formula  functional  remark  result
reaction of adsorbed SiCH3 with adsorbed H to give adsorbed CH4 and adsorbed Si on the Si-terminated (10-12) surface of NbSi2  harmonic transition-state theory on r²SCAN+rVV10//rev-vdW-DF2  the same calculation in rev-vdW-DF2 missed its lab check on barriers  log10 of the forward rate constant in s⁻¹ at 200 °C, per site at unit coverages -12.2; log10 of the forward rate constant in s⁻¹ at 300 °C, per site at unit coverages -7.7; log10 of the forward rate constant in s⁻¹ at 400 °C, per site at unit coverages -4.6; log10 of the site-normalized backward rate constant in s⁻¹ at unit coverages, 300 °C -2.5
*SiF2I2 → *SiFI2 + *F on NiSi2(111) (Si-terminated)  harmonic transition-state theory on RPBE//rev-vdW-DF2  only an estimate, as no saddle converged; the reactant is unbound in this method, so this means little  lg(k_fwd/s⁻¹) at 200 °C 4.8; lg(k_fwd/s⁻¹) at 300 °C 6.2; lg(k_fwd/s⁻¹) at 400 °C 7.1
the reaction Hf(NH2)Cl2* → HfCl2* + NH2* on Hf/N-terminated HfN(100)  harmonic transition-state theory on RPBE//rev-vdW-DF2  -  lg(k_fwd/s⁻¹) at 200 °C 3.2; lg(k_fwd/s⁻¹) at 300 °C 4.9; lg(k_fwd/s⁻¹) at 400 °C 6.1
CHNH* → CH* + NH* on Co/Si-terminated CoSi2(110)  harmonic transition-state theory on optB88-vdW//rev-vdW-DF2  the same calculation in rev-vdW-DF2 missed its lab check on barriers  lg(k_fwd/s⁻¹) at 200 °C 2.6; lg(k_fwd/s⁻¹) at 300 °C 4.4; lg(k_fwd/s⁻¹) at 400 °C 5.6; log10 of the site-normalized backward rate constant in s⁻¹ at unit coverages, 300 °C -0.5